r2SCAN gives SiTbTi (P4/nmm, tetragonal) a heat of formation of -0.73 eV per atom.